Calculated properties

When Cs₂Pb₂I₃Br₃ (Pmc2₁, orthorhombic) is calculated with HSE12s (remark: doubtful: it includes the strain energy of another functional's geometry), the mixing energy relative to CsPbBr₃ and CsPbI₃ in the Pnma structure is 11.28 meV atom⁻¹.